Task: estimate the r2SCAN+rVV10 result for antipolar orthorhombic (Pbca) Hf0.25Zr0.75O2 with Gd on 6.25% of the cation sites and compensating vacancies on 1.56% of the O sites (stress-free, one quasi-random Zr23Hf7Gd2O63 cell).
Answer: CN_eff(Gd) 6.4, d_mean(Gd), bond length 2.293 Å, CN_eff(Zr) 6.7, d_mean(Zr), bond length 2.148 Å, CN_eff(Hf) 6.7 and d_mean(Hf), bond length 2.130 Å

Q: What does r2SCAN+rVV10 give for antipolar Pbca Hf0.5Zr0.5O2 co-doped with 6.25% La and 6.25% Gd on the cation sublattice and charge-compensated by 3.12% vacancies on the O sublattice (stress-free, one quasi-random Hf14Zr14La2Gd2O62 cell)?
A: The CN_eff(Gd) is 6.9, the d_mean(Gd), bond length is 2.320 Å, the CN_eff(O) is 3.3 and the d_mean(O), bond length is 2.148 Å.